Computed values

Formula & Space group & Method & Remark & Result \\
\hline
TaNbCr4 & I-4m2 & HSE12s & doubtful: this method may have relaxed the cell to another structure than the given one & density of states within about 0.4 eV of the Fermi level 0.626 states/eV per atom; highest zone-centre vibration of the computed cell 410.9 cm⁻¹; energy of mixing from TaCr2 and NbCr2 in the Fd-3m structure -0.629 meV/atom \\
AlB2-type TiB$_2$ & P6/mmm & MS0 & - & density of states within about 0.4 eV of the Fermi level 0.136 states/eV per atom \\